Simulation summary

| compound | symmetry | system | functional | remark | result |
|---|---|---|---|---|---|
| (10-10)-oriented Nb2Co3Al surface | P6_3/mmc, hexagonal | film thickness 4.2 Å | DFT (r2SCAN) | - | vacuum work function 4.01 eV |
| TiPt3SSe7 | Cm | Sb substituting for Pt (site 3 of 3), 1 in 6 | r2SCAN+D3(BJ) | doubtful | lattice parameter a 23.19 angstrom |
| MnAlF5 | Cmcm, orthorhombic | Fe_{Mn} center, site fraction 1/6 | hybrid DFT (HSE06) | - | calculated widest gap in the density of states around EF 4.642 eV; calculated energy gap between occupied and unoccupied states 4.642 eV; total spin moment ms of the cell 29 Bohr magnetons; highest spin moment of any atom 4.399 Bohr magnetons |
| Sr2AgGa | Amm2, orthorhombic | - | OFR2 | - | density of states N(E) averaged over approximately EF ± 0.4 eV 0.796 states/eV per atom |
| (100)-oriented Cu5GaAl2 surface | I4/mmm, tetragonal | film thickness 10.5 Å | hybrid DFT (HSE06) | doubtful: it includes the strain energy of another functional's geometry | surface energy γ 1.08 J/m2 |
| (110)-oriented MnRhPtAl surface | F-43m, cubic | film thickness 8.6 Å | PET-OMat-S (machine-learned potential) | - | surface energy γ 1.55 J/m2 |
| K2Sb2STe2Se | P1 | - | PET-OMat-S (machine-learned potential) | - | E_form -0.61 eV per atom |
| (100)-oriented Ta5Pt surface | C2/m, monoclinic | film thickness 9.6 Å | hybrid DFT (HSE06) | doubtful: the cells may differ in a second way, such as a distortion that only some of them made, so their differences needn't come from the stated change | density of states N(E) averaged over approximately EF ± 0.2 eV 0.794 states/eV per atom |